DFT results

crystal & symmetry & theory & remark & result \\
\hline
BiCuS2 & Pnma & r²SCAN+rVV10 & - & elastic stiffness constant C11 103 GPa; elastic stiffness constant C12 32.3 GPa; elastic stiffness constant C13 41.0 GPa; elastic stiffness constant C22 106 GPa; elastic stiffness constant C23 51.9 GPa; elastic stiffness constant C33 89.4 GPa \\
Sr2Cu3AuGe4 & P-4m2 & r2SCAN & - & elastic stiffness constant C11 126 GPa; elastic stiffness constant C12 42.2 GPa; elastic stiffness constant C13 64.6 GPa; elastic stiffness constant C33 130 GPa; elastic stiffness constant C44 40.4 GPa; elastic stiffness constant C66 31.0 GPa \\
Sc3Ti2TaN6 & C2/m & r2SCAN & - & elastic stiffness constant C46 20.1 GPa \\
Ca8Cu3In4N5 & #71 & r2SCAN & - & elastic stiffness constant C11 151 GPa; elastic stiffness constant C12 39.3 GPa; elastic stiffness constant C13 28.2 GPa; elastic stiffness constant C22 109 GPa; elastic stiffness constant C23 43.1 GPa; elastic stiffness constant C33 108 GPa \\
Hg2CdSe2S & Cmc21 & r²SCAN+rVV10 & - & elastic stiffness constant C11 74.7 GPa; elastic stiffness constant C12 50.2 GPa; elastic stiffness constant C13 41.5 GPa; elastic stiffness constant C22 74.4 GPa; elastic stiffness constant C23 41.9 GPa; elastic stiffness constant C33 86.6 GPa \\
CrTeI & #59 & r²SCAN+rVV10 & - & elastic stiffness constant C44 13.3 GPa; elastic stiffness constant C55 17.4 GPa; elastic stiffness constant C66 19.9 GPa \\
Ca6Au5Ge & #65 & r2SCAN & - & elastic stiffness constant C44 25.4 GPa; elastic stiffness constant C55 25.1 GPa; elastic stiffness constant C66 23.5 GPa \\
As3Se4 & C2/m & r²SCAN+rVV10 & elastically unstable & elastic stiffness constant C11 114 GPa; elastic stiffness constant C12 31.8 GPa; elastic stiffness constant C13 18.4 GPa; elastic stiffness constant C22 80.7 GPa; elastic stiffness constant C23 20.5 GPa; elastic stiffness constant C33 38.0 GPa \\
K2Ba3Cu2Sb2S10 & C2/m & r²SCAN+rVV10 & - & elastic stiffness constant C44 15.6 GPa; elastic stiffness constant C55 16.4 GPa; elastic stiffness constant C66 15.8 GPa; elastic stiffness constant C15 -5.7 GPa; elastic stiffness constant C25 -1.9 GPa; elastic stiffness constant C35 -8.0 GPa \\
Ca2Pt2Au & #15 & r2SCAN & - & elastic stiffness constant C11 134 GPa; elastic stiffness constant C12 67.3 GPa; elastic stiffness constant C13 69.6 GPa; elastic stiffness constant C22 127 GPa; elastic stiffness constant C23 63.4 GPa; elastic stiffness constant C33 108 GPa \\
SrBi3Fe3TiO12 & #146 & r²SCAN+U & - & elastic stiffness constant C15 0.8 GPa \\
Co5Ga & #12 & r2SCAN & - & elastic stiffness constant C11 298 GPa; elastic stiffness constant C12 162 GPa; elastic stiffness constant C13 99.4 GPa; elastic stiffness constant C22 234 GPa; elastic stiffness constant C23 173 GPa; elastic stiffness constant C33 300 GPa \\
NbSeCl3 & #13 & r²SCAN+rVV10 & - & elastic stiffness constant C11 29.7 GPa; elastic stiffness constant C12 4.3 GPa; elastic stiffness constant C13 8.1 GPa; elastic stiffness constant C22 33.8 GPa; elastic stiffness constant C23 7.8 GPa; elastic stiffness constant C33 72.7 GPa \\
LiCa2Mn2Si5O14(OH) & #2 & r²SCAN+U & - & elastic stiffness constant C24 10.3 GPa; elastic stiffness constant C25 0.8 GPa; elastic stiffness constant C26 3.9 GPa; elastic stiffness constant C34 18.2 GPa; elastic stiffness constant C35 11.4 GPa; elastic stiffness constant C36 4.5 GPa \\
KSr(BH4)3 & Pna21 & r2SCAN & - & elastic stiffness constant C44 6.8 GPa; elastic stiffness constant C55 10.1 GPa; elastic stiffness constant C66 6.4 GPa \\
post-perovskite CaIrO3 & - & r2SCAN & - & elastic stiffness constant C44 67.7 GPa; elastic stiffness constant C55 55.6 GPa; elastic stiffness constant C66 80.2 GPa \\
ZnMn2F6 & Pnnm & r²SCAN+U & - & elastic stiffness constant C44 27.4 GPa; elastic stiffness constant C55 18.4 GPa; elastic stiffness constant C66 25.7 GPa \\
FePt12Cu3 & #123 & r2SCAN & - & elastic stiffness constant C11 320 GPa; elastic stiffness constant C12 206 GPa; elastic stiffness constant C13 210 GPa; elastic stiffness constant C33 317 GPa; elastic stiffness constant C44 103 GPa; elastic stiffness constant C66 101 GPa \\
InIrS & Pmn21 & r2SCAN & - & elastic stiffness constant C44 84.5 GPa; elastic stiffness constant C55 75.1 GPa; elastic stiffness constant C66 41.8 GPa \\
ZrFeRh4Zn2 & P4/mmm & r2SCAN & - & elastic stiffness constant C11 321 GPa; elastic stiffness constant C12 118 GPa; elastic stiffness constant C13 157 GPa; elastic stiffness constant C33 286 GPa; elastic stiffness constant C44 105 GPa; elastic stiffness constant C66 69.7 GPa \\
Ba4Ir & #65 & r²SCAN+rVV10 & - & elastic stiffness constant C11 10.8 GPa; elastic stiffness constant C12 10.4 GPa; elastic stiffness constant C13 8.4 GPa; elastic stiffness constant C22 14.3 GPa; elastic stiffness constant C23 7.6 GPa; elastic stiffness constant C33 29.3 GPa \\
Mg8Ga3Ge2 & #65 & r2SCAN & - & elastic stiffness constant C44 38.6 GPa; elastic stiffness constant C55 24.4 GPa; elastic stiffness constant C66 37.8 GPa \\
Ca4Ta2O9 & P21/c & r2SCAN & - & elastic stiffness constant C46 0.4 GPa \\
Mg5Rh & C2/m & r2SCAN & - & elastic stiffness constant C11 89.7 GPa; elastic stiffness constant C12 33.6 GPa; elastic stiffness constant C13 20.4 GPa; elastic stiffness constant C22 111 GPa; elastic stiffness constant C23 44.5 GPa; elastic stiffness constant C33 78.1 GPa \\